First-principles data

optB86b-vdW predicts that a (101̄0)-oriented surface of Mg₂SnS₃ (space group P3̄m1, trigonal) (16.4 Å film) has an electron affinity of 3.4 eV.
HSE06@PBE gives a 2D slab of Ga₆Te₃SeS₂ (remark: doubtful) an electron affinity of 4.0 eV.
PBE+D3(BJ) gives a 2D slab of SnO (space group Pmn2₁, orthorhombic) (1 layer) an electron affinity of 2.8 eV. When SnO (P4/nmm) is measured, the electron affinity is 3.8 eV (printed film about 4 nm thick, UPS).
HSE06@PBE gives a (010)-oriented surface of monoclinic ZrO₂ (10.4 Å film) an electron affinity of 1.3 eV. In experiments on ZrO2 (phase not stated), the electron affinity is 2.4 eV.
HSE06@PBE gives a 2D slab of WMoO₆ (space group Pmn2₁, orthorhombic) (1 layer) (remark: doubtful) an electron affinity of 7.2 eV.
HSE06@PBE gives the (11-20) surface of CdHgZn2S4 (space group P3m1) (9.8 Å film) an electron affinity of 3.9 eV.
GGA-PBEsol gives a (0001)-oriented surface of epsilon-Lu₂S₃ (9.0 Å film) an electron affinity of 4.7 eV.
PBE+D3(BJ) predicts that the (010) surface of MgZn3O4 (space group Amm2) (11.9 Å film) has an electron affinity of 5.8 eV.